Calculated properties

formula & symmetry & system & theory & remark & result \\
\hline
cubic ordered Mg$_{0.75}$Cd$_{0.25}$Te & P-43m, no. 215 & Rh$_{Cd}$ defect, ordered phase of the alloy, optimal growth conditions for incorporation, chemical potentials of -0.04 eV (Rh) and -0.26 eV (Cd) relative to their elemental references & r2SCAN+rVV10 with HSE06 band edges & the defect may not keep this charge in a larger cell; an unsure finite-size correction; not checked against measurements & formation energy E$_f$ of the defect with charge +3 for a Fermi level at the top of the valence band 1.94 eV \\
normal spinel Al$_2$MgO$_4$ & - & Ru$_{i}$ defect, μ$_i$ = μ$_i$(pure element) for every species & DFT-HSE06 & a lower state may be missing; a hybrid suits this metal reservoir poorly; not checked against measurements & formation energy E$_f$ of the defect with charge -1 for a Fermi level at the top of the valence band 15.17 eV; formation energy E$_f$ of the defect with charge -2 for a Fermi level at the top of the valence band 21.72 eV \\
InAl3As4 & P-43m & Cu on Al's site, an ordered alloy, in the growth that favours it most, with chemical potentials relative to the elements of 0 eV for Cu and -1.24 eV for Al & r2SCAN with HSE06 band edges & the defect may not keep this charge in a larger cell; not checked against measurements & formation energy E$_f$ of the defect with charge +2 for a Fermi level at the top of the valence band 2.06 eV \\
rutile (TiO$_2$) & - & Al$_{Ti}$ defect, μ$_i$ = μ$_i$(pure element) for every species & DFT-HSE06 & a hybrid suits this metal reservoir poorly; not checked against measurements & formation energy E$_f$ of the defect with charge +1 for a Fermi level at the top of the valence band 2.42 eV \\
galena (PbS) & - & Re$_{Pb}$ defect, optimal growth conditions for doping, Re at 0 eV and Pb at -0.31 eV on a chemical-potential scale where the pure elements are 0 & r2SCAN+rVV10 with HSE06 band edges & the defect may not keep this charge in a larger cell; not checked against measurements & formation energy E$_f$ of the defect with charge +3 for a Fermi level at the top of the valence band 1.47 eV \\
HfZrO4 & Cmmm & Co on Hf's site, in the growth that favours it most, with chemical potentials relative to the elements of -1.77 eV for Co and -9.21 eV for Hf & r2SCAN with HSE06 band edges & the host itself is unstable; the chemical potentials are unsure; not checked against measurements & formation energy E$_f$ of the defect with charge +2 for a Fermi level at the top of the valence band 1.05 eV; formation energy E$_f$ of the defect with charge +1 for a Fermi level at the top of the valence band 1.72 eV; formation energy E$_f$ of the defect with charge 0 for a Fermi level at the top of the valence band 2.47 eV; formation energy E$_f$ of the defect with charge -1 for a Fermi level at the top of the valence band 3.81 eV; formation energy E$_f$ of the defect with charge -2 for a Fermi level at the top of the valence band 5.89 eV; formation energy E$_f$ of the defect with charge -3 for a Fermi level at the top of the valence band 10.60 eV \\
monoclinic As2Se3 & P21/c & Au on As's site, on the 4e site with 3 Se neighbours at a mean 2.43 Å, with the pure elements as reservoirs & DFT-HSE06 & a lower state may be missing; not checked against measurements & formation energy E$_f$ of the defect with charge 0 for a Fermi level at the top of the valence band 1.51 eV \\
luzonite Ga3AlAs4 & P-43m & Na on Al's site, an ordered alloy, in the growth that favours it most, with chemical potentials relative to the elements of -0.85 eV for Na and -1.07 eV for Al & r2SCAN with HSE06 band edges & the defect may not keep this charge in a larger cell; not checked against measurements & formation energy E$_f$ of the defect with charge +2 for a Fermi level at the top of the valence band 3.70 eV \\